Calculated properties

Compound  System  Functional  Remark  Thermochemical threshold at 0 K [eV]
Cl⁻ formation from gaseous MoO2Cl(NH2) by electron-induced ion-pair dissociation, leaving MoO2(NH2)⁺  -  CCSD(T)//ωB97X-D3(BJ)  not checked against measurements; some of this molecule's thresholds have a large triples correction  9.20
gas-phase ion-pair formation e⁻ + dmamp → (CH3)2NCH2C(O)CH3⁺ + CH3⁻ + e⁻  parent molecule: 1-dimethylamino-2-methyl-2-propoxyl radical  CCSD(T)//ωB97X-D3(BJ)  not checked against measurements  7.78
gas-phase dissociative ionization e⁻ + ZnMe(dmae) → ZnMe + dmae⁺ (rearranged) + 2 e⁻  dmae: 2-dimethylaminoethoxo  B2GP-PLYP-D3(BJ)//ωB97X-D3(BJ)  not checked against measurements  9.05
dissociative electron ionisation of isolated ReO3(NH2) (products: ReO3, NH2⁺, 2 e⁻)  -  r2SCAN-D4//ωB97X-D3(BJ)  not checked against measurements  15.12
dissociative electron attachment to gas-phase SbCl2(SH) yielding SbCl(SH)⁻ + Cl  -  r2SCAN-D4//ωB97X-D3(BJ)  not checked against measurements  1.57
electron-attachment-induced cleavage of vapor-phase AsClBr into neutral AsCl and the atomic bromine anion  -  CCSD(T)//ωB97X-D3(BJ)  not checked against measurements  -0.75
electron-attachment-induced cleavage of vapor-phase CrOBr2 into neutral CrOBr and the atomic bromine anion  -  r2SCAN-D4//ωB97X-D3(BJ)  not checked against measurements  -0.06
gas-phase ion-pair formation e⁻ + YEtCl2 → YCl2⁻ + C2H5⁺ + e⁻  -  CCSD(T)//ωB97X-D3(BJ)  not checked against measurements  9.27
the gas-phase dissociative electron attachment e⁻ + Co(CO)3(NO) → Co(CO)3⁻ + NO  -  ωB97M-V//ωB97X-D3(BJ)  not checked against measurements; the double hybrid and the other functionals disagree; spin-contaminated  0.30
gas-phase dissociative ionization e⁻ + ZrCl2(OMe) → ZrCl2 + OCH3⁺ (rearranged) + 2 e⁻  -  ωB97M-V//ωB97X-D3(BJ)  not checked against measurements  12.41
gas-phase dissociative ionization e⁻ + ZrCl3(OEt) → ZrCl2(OEt)⁺ + Cl + 2 e⁻  -  r2SCAN-D4//ωB97X-D3(BJ)  not checked against measurements  12.02
electron-attachment-induced cleavage of vapor-phase ScCl2(NCO) into neutral ScCl(NCO) and the atomic chlorine anion  -  r2SCAN-D4//ωB97X-D3(BJ)  not checked against measurements  1.78